Calculated properties

ordered Hf0.5Ti1.5CN(11-20) surface [R3m], t_film = 7.7 Å | TM | calculated electronic band gap 0.00 eV
BiPt2Y2(100) surface [P4/mbm], t_film = 15.8 Å | HSE | calculated electronic band gap 0.00 eV
Ni3MnMg2(10-10) surface [P6_3/mmc], t_film = 12.7 Å | HSE | calculated electronic band gap 0.00 eV
ordered NpAs0.25P0.75 [Im-3m] | AM05 | calculated electronic band gap 0.00 eV